Computed values

| Crystal | System | Method | Result |
|---|---|---|---|
| second transition state in the aqueous cleavage of the Si-N bond of Si(OH)2F-NHSiH3 (a cluster model of silicon nitride) by acid hydrolysis with H3O⁺ | 3 further explicit waters, etchant at 1 mol/L, associative path; at this point: H transfer | ωB97M-V/SMD//B3LYP-D4 | Si-N Wiberg bond order (bond to the leaving group) 0.43; intrinsic atomic orbital charge on the central Si 1.92 e; intrinsic atomic orbital charge on the leaving N -0.94 e |
| second intermediate in the aqueous cleavage of the Si-N bond of Si(NHSiH3)2(OH)-NHSiH3 (a cluster model of silicon nitride) by HF with H3O⁺ | 3 further explicit waters, etchant at 1 mol/L, its parts already together, associative path; at this point: adduct | ωB97M-V/SMD//B3LYP-D4 | Si-N Wiberg bond order (bond to the leaving group) 0.47; intrinsic atomic orbital charge on the central Si 1.81 e; intrinsic atomic orbital charge on the leaving N -0.95 e; Si-F Wiberg bond order (new bond) 0.48 |
| the intermediate in the aqueous cleavage of the Si-N bond of Si(OH)3-NH2 (a cluster model of silicon nitride) by acetic acid | 3 further explicit waters, etchant at 1 mol/L, associative path; at this point: adduct | ωB97M-V/SMD//B3LYP-D4 | Si-N Wiberg bond order (bond to the leaving group) 0.43; intrinsic atomic orbital charge on the central Si 1.85 e; intrinsic atomic orbital charge on the leaving N -0.77 e |
| third transition state of HF attack on the silicon nitride model cluster SiF3-NH2 in aqueous solution (Si–N cleavage pathway) | 3 further explicit waters, etchant at 1 mol/L, associative path; at this point: Si-O forms | ωB97M-V/SMD//B3LYP-D4 | Si-N Wiberg bond order (bond to the leaving group) 0.48; intrinsic atomic orbital charge on the central Si 2.06 e; intrinsic atomic orbital charge on the leaving N -0.78 e; Si-O Wiberg bond order (forming bond) 0.04 |
| first intermediate of the wet-etch step in which aqueous NH3 breaks the Si-N bond of the silicon nitride cluster Si(OH)3-NHSiH3 | 3 further explicit waters, etchant at 1 mol/L, associative path; at this point: adduct | ωB97M-V/SMD//B3LYP-D4 | Si-N Wiberg bond order (bond to the leaving group) 0.74; intrinsic atomic orbital charge on the central Si 1.81 e; intrinsic atomic orbital charge on the leaving N -1.18 e |
| third transition state in the aqueous cleavage of the Si-N bond of Si(OH)3-NH2 (a cluster model of silicon nitride) by F⁻ | 3 further explicit waters, etchant at 1 mol/L, associative path; at this point: H transfer | ωB97M-V/SMD//B3LYP-D4 | Si-N Wiberg bond order (bond to the leaving group) 0.39; intrinsic atomic orbital charge on the central Si 1.88 e; intrinsic atomic orbital charge on the leaving N -0.77 e |
| third intermediate in the aqueous cleavage of the Si-N bond of Si(NH2)2(OH)-N(SiH3)2 (a cluster model of silicon nitride) by water (helped by H3PO4) | 3 further explicit waters, etchant at 1 mol/L, associative path; at this point: adduct | ωB97M-V/SMD//B3LYP-D4 | Si-N Wiberg bond order (bond to the leaving group) 0.63; intrinsic atomic orbital charge on the central Si 1.75 e; intrinsic atomic orbital charge on the leaving N -1.32 e |
| second transition state in the aqueous cleavage of the Si-N bond of Si(OPO(OH)2)(OH)2-NHSiH3 (a cluster model of nitride in phosphoric acid) by OH⁻ | 3 further explicit waters, etchant at 1 mol/L, associative path; at this point: Si-N breaks | ωB97M-V/SMD//B3LYP-D4 | Si-N Wiberg bond order (bond to the leaving group) 0.17; intrinsic atomic orbital charge on the central Si 1.89 e; intrinsic atomic orbital charge on the leaving N -0.98 e |
| transition state in the aqueous cleavage of the Si-N bond of Si(NH2)-NH at a corner of the cage Si4(NH)6, whose other corners bear H (a cluster model of silicon nitride) by HF | 3 further explicit waters, etchant at 1 mol/L, direct path with no adduct; at this point: Si-F forms and Si-N breaks | ωB97M-V/SMD//B3LYP-D4 | Si-N Wiberg bond order (bond to the leaving group) 0.52; intrinsic atomic orbital charge on the central Si 1.73 e; intrinsic atomic orbital charge on the leaving N -0.95 e; Si-F Wiberg bond order (forming bond) 0.09 |
| the third transition state in the aqueous cleavage of the Si-N bond of SiF3-N(SiH3)2 (a cluster model of silicon nitride) by H2F3⁻ | 3 further explicit waters, etchant at 1 mol/L, associative path; at this point: 3 H transfers | ωB97M-V/SMD//B3LYP-D4 | Si-N Wiberg bond order (bond to the leaving group) 0.51; intrinsic atomic orbital charge on the central Si 1.96 e; intrinsic atomic orbital charge on the leaving N -1.27 e |
| the first intermediate in the aqueous cleavage of the Si-N bond of Si(NH2)2(OH)-NHSiH3 (a cluster model of silicon nitride) by OH⁻ | 3 further explicit waters, etchant at 1 mol/L, associative path; at this point: adduct | ωB97M-V/SMD//B3LYP-D4 | Si-N Wiberg bond order (bond to the leaving group) 0.70; intrinsic atomic orbital charge on the central Si 1.74 e; intrinsic atomic orbital charge on the leaving N -1.18 e |
| third intermediate in the aqueous cleavage of the Si-N bond of Si(NH2)F2-NH2 (a cluster model of silicon nitride) by HF2⁻ | 3 further explicit waters, etchant at 1 mol/L, associative path; at this point: adduct | ωB97M-V/SMD//B3LYP-D4 | Si-N Wiberg bond order (bond to the leaving group) 0.41; intrinsic atomic orbital charge on the central Si 1.94 e; intrinsic atomic orbital charge on the leaving N -0.76 e |
| the second transition state in the aqueous cleavage of the Si-N bond of SiH(NH2)2-NHSiH3 (a cluster model of hydrogen-rich nitride or polysilazane) by F⁻ | 3 further explicit waters, etchant at 1 mol/L, associative path; at this point: H transfer | ωB97M-V/SMD//B3LYP-D4 | Si-N Wiberg bond order (bond to the leaving group) 0.47; intrinsic atomic orbital charge on the central Si 1.54 e; intrinsic atomic orbital charge on the leaving N -1.05 e |
| transition state 2 of the Si(NH2)2(OH)-NH2 + HF2⁻ reaction in water (Si-N cleavage, silicon nitride cluster model) | 3 further explicit waters, etchant at 1 mol/L, associative path; at this point: Si-N breaks | ωB97M-V/SMD//B3LYP-D4 | Si-N Wiberg bond order (bond to the leaving group) 0.08; intrinsic atomic orbital charge on the central Si 1.88 e; intrinsic atomic orbital charge on the leaving N -0.86 e |
| second transition state in the aqueous cleavage of the Si-N bond of Si(NH2)3-NH2 (a cluster model of silicon nitride) by NH2OH (by its O) | 3 further explicit waters, etchant at 1 mol/L, associative path; at this point: Si-N breaks | ωB97M-V/SMD//B3LYP-D4 | Si-N Wiberg bond order (bond to the leaving group) 0.06; intrinsic atomic orbital charge on the central Si 1.79 e; intrinsic atomic orbital charge on the leaving N -0.87 e |
| third transition state in the aqueous cleavage of the Si-N bond of Si(NHSiH3)2F-NHSiH3 (a cluster model of silicon nitride) by HF with H3PO4 | 3 further explicit waters, etchant at 1 mol/L, its parts already together, associative path; at this point: Si-O forms | ωB97M-V/SMD//B3LYP-D4 | Si-N Wiberg bond order (bond to the leaving group) 0.55; intrinsic atomic orbital charge on the central Si 1.86 e; intrinsic atomic orbital charge on the leaving N -0.93 e; Si-O Wiberg bond order (forming bond) 0.08 |
| the third transition state in the aqueous cleavage of the Si-N bond of Si(NH2)3-NHSi(OH)3 (a cluster model of silicon nitride) by water (helped by H3PO4) | 3 further explicit waters, etchant at 1 mol/L, associative path; at this point: 2 H transfers | ωB97M-V/SMD//B3LYP-D4 | Si-N Wiberg bond order (bond to the leaving group) 0.83; intrinsic atomic orbital charge on the central Si 1.76 e; intrinsic atomic orbital charge on the leaving N -1.20 e |
| second intermediate in the aqueous cleavage of the Si-N bond of Si(NH2)2(OH)-NHSiH3 (a cluster model of silicon nitride) by water | 3 further explicit waters, in pure water, associative path; at this point: adduct | ωB97M-V/SMD//B3LYP-D4 | Si-N Wiberg bond order (bond to the leaving group) 0.75; intrinsic atomic orbital charge on the central Si 1.77 e; intrinsic atomic orbital charge on the leaving N -1.18 e |
| the first transition state in the aqueous cleavage of the Si-N bond of Si(NH2)3-NHBH2 (a cluster model of SiBN) by H3PO4 | 3 further explicit waters, etchant at 1 mol/L, associative path; at this point: Si-O forms and H transfer | ωB97M-V/SMD//B3LYP-D4 | Si-N Wiberg bond order (bond to the leaving group) 0.75; intrinsic atomic orbital charge on the central Si 1.77 e; intrinsic atomic orbital charge on the leaving N -0.95 e; Si-O Wiberg bond order (forming bond) 0.15 |
| silicon nitride cluster model SiF3-N(SiH3)2 at the first transition state of its HF-facilitated Si–N hydrolysis in water | 3 further explicit waters, etchant at 1 mol/L, associative path; at this point: Si-F forms and H transfer | ωB97M-V/SMD//B3LYP-D4 | Si-N Wiberg bond order (bond to the leaving group) 0.82; intrinsic atomic orbital charge on the central Si 2.04 e; intrinsic atomic orbital charge on the leaving N -1.35 e; Si-F Wiberg bond order (forming bond) 0.11 |
| second intermediate in the aqueous cleavage of the Si-N bond of SiF3-NHSiH3 (a cluster model of silicon nitride) by H3PO4 with H3O⁺ | 3 further explicit waters, etchant at 1 mol/L, its parts already together, associative path; at this point: adduct | ωB97M-V/SMD//B3LYP-D4 | Si-N Wiberg bond order (bond to the leaving group) 0.47; intrinsic atomic orbital charge on the central Si 2.02 e; intrinsic atomic orbital charge on the leaving N -0.95 e; Si-O Wiberg bond order (new bond) 0.63 |
| second intermediate in the aqueous cleavage of the Si-N bond of Si(NH2)3-NHCH3 (a cluster model of SiCN) by HF with H3O⁺ | 3 further explicit waters, etchant at 1 mol/L, its parts already together, associative path; at this point: adduct | ωB97M-V/SMD//B3LYP-D4 | Si-N Wiberg bond order (bond to the leaving group) 0.46; intrinsic atomic orbital charge on the central Si 1.73 e; intrinsic atomic orbital charge on the leaving N -0.62 e; Si-O Wiberg bond order (new bond) 0.64 |
| first transition state in the aqueous cleavage of the Si-N bond of Si(NH2)2(OH)-NHSiH3 (a cluster model of silicon nitride) by water (helped by ethylenediamine) | 3 further explicit waters, etchant at 1 mol/L, associative path; at this point: Si-O forms and H transfer | ωB97M-V/SMD//B3LYP-D4 | Si-N Wiberg bond order (bond to the leaving group) 0.73; intrinsic atomic orbital charge on the central Si 1.74 e; intrinsic atomic orbital charge on the leaving N -1.18 e; Si-O Wiberg bond order (forming bond) 0.36 |
| first transition state in the aqueous cleavage of the Si-N bond of Si(NH2)2F-NHSiH3 (a cluster model of silicon nitride) by acid hydrolysis with H3O⁺ | 1 further explicit water, etchant at 1 mol/L, associative path; at this point: Si-O forms | ωB97M-V/SMD//B3LYP-D4 | Si-N Wiberg bond order (bond to the leaving group) 0.84; intrinsic atomic orbital charge on the central Si 1.90 e; intrinsic atomic orbital charge on the leaving N -1.20 e; Si-O Wiberg bond order (forming bond) 0.06 |